Co2TiSi, thin film exposing the (110) face, about 8 Å thick, with iron in place of the outermost cobalt by HSE06 hybrid DFT → WF 4.56 eV
cubic SnAgMg (110) surface (F-43m, #216), 18.2 Å thick film by r2SCAN meta-GGA → WF 4.30 eV
orthorhombic Ti3C2N (010) surface (Immm, #71), 10.6 Å thick film by r2SCAN-L → WF 3.63 eV
tetragonal WVGeSi3 (110) surface (P4mm, #99), 4.5 Å thick film by HSE06 hybrid DFT → WF 4.41 eV